{"formula": "Zr2TiSiO8", "sg": "Cmm2", "case": "neutral vacancy on the Zr sublattice (site 2 of 2), simulation box of 48 atoms", "xc": "PBEsol", "remark": "doubtful: the moment doesn't fit the electron count, so bands are partly filled on this k-mesh", "total spin magnetic moment of the cell [Bohr magnetons]": 2.517, "largest single-site spin moment (m_max) [Bohr magnetons]": 0.319}
{"formula": "ZrTa3W8", "sg": "P3m1", "xc": "PBEsol", "polycrystalline P-wave velocity [km/s]": 4.686, "polycrystalline transverse sound velocity [km/s]": 2.227, "elastic-constant Debye temperature T_D [K]": 288.2}
{"formula": "IrCoGe2", "sg": "Fm-3m", "xc": "PET-OMat-S (machine-learned potential)", "formation energy [eV/atom]": 0.0}
{"formula": "orthorhombic ZnGeN2", "sg": "Pna21", "case": "V substituting for Ge, 1 in 8", "xc": "r²SCAN", "total spin magnetic moment of the cell [Bohr magnetons]": 1, "largest single-site spin moment (m_max) [Bohr magnetons]": 0.816}
{"formula": "SnO", "sg": "Pca2_1", "case": "two-dimensional structure, thickness 1 layer", "lab value": "bulk SnO (P4/nmm): smallest direct gap = 2.27 eV", "xc": "vdW-DF", "calculated E_g^dir [eV]": 3.169}
{"formula": "YAlO3", "sg": "Pmc2_1", "xc": "PBEsol", "lowest zone-center optical phonon frequency (negative if imaginary) [1/cm]": 118.1}
{"formula": "BaCu4P2", "sg": "C2/m", "xc": "HSE06", "calculated bandgap [eV]": 0.0}
{"formula": "Sc5CoAg4", "sg": "P4/mmm", "case": "(110) surface, 9.2 Å film", "xc": "HSE06", "remark": "doubtful", "work function φ [eV]": 3.5}
{"formula": "GaF3", "case": "(10-10) thin film, ≈7 Å thick, F → H substitution at the outermost F sites", "xc": "HSE06", "ionization potential (IP) [eV]": 9.9}
{"formula": "GaPSe4", "sg": "P-42c", "case": "Cl substituting for Se, 1 in 32", "xc": "HISS", "calculated largest spacing between adjacent energy levels near the Fermi level [eV]": 1.460, "calculated E_gap (HOMO-LUMO) [eV]": 1.460, "total spin magnetic moment of the cell [Bohr magnetons]": 1, "largest single-site spin moment (m_max) [Bohr magnetons]": 0.233}
{"formula": "ordered SnS0.8Se1.2", "sg": "P3m1", "case": "In substitutional on Sn (site 4 of 5), sublattice concentration 1/15", "xc": "HSE06+D3(BJ)", "remark": "doubtful: it includes the strain energy of another functional's geometry", "substitutional energy [eV]": 0.7}
{"formula": "ordered Cs0.6Li0.4Br", "sg": "Cm", "case": "Se substitutional on Br (3-fold site), sublattice concentration 1/15", "xc": "WC", "remark": "doubtful: it includes the strain energy of another functional's geometry", "substitutional energy [eV]": 3.0}
{"formula": "Fe11Si", "sg": "C2/m", "xc": "PBEsol", "DOS within ~0.4 eV of E_F [states/eV per atom]": 0.907, "DOS spin polarization near E_F [%]": 20.90, "largest single-site spin moment (m_max) [Bohr magnetons]": 2.368}
{"formula": "BaLa2Zn3", "sg": "P4/mmm", "case": "(110) surface, 8.0 Å film", "xc": "HSE06", "work function φ [eV]": 2.8}
{"formula": "Ca5LaN4", "sg": "C2/m", "case": "(010) surface, 7.2 Å film", "xc": "r²SCAN", "DOS within ~0.2 eV of E_F [states/eV per atom]": 0.278}
{"formula": "ordered In0.6Ga0.4Te", "sg": "I4/mmm", "case": "(110) surface plane, d_slab = 6.1 Å", "xc": "LDA", "remark": "doubtful", "DOS within ~0.2 eV of E_F [states/eV per atom]": 0.377}